(11-20)-oriented Rb2LiIrH6 surface (P-3m1), thickness t = 8.9 Å by PET-OMat-S+D3(BJ) (machine-learned potential) → surface energy 0.5 J/m^2
(110)-oriented Pt4Ag surface (C2/m), thickness t = 7.8 Å by PBEsol → surface energy 2.1 J/m^2
ZrIr (Cmcm), (001) surface, 8.6 Å film by r2SCAN → surface energy 2.2 J/m^2
Zr2N2Se (P63/mmc), (10-11) surface, 9.2 Å film by PET-OMat-S (machine-learned potential) → surface energy 1.6 J/m^2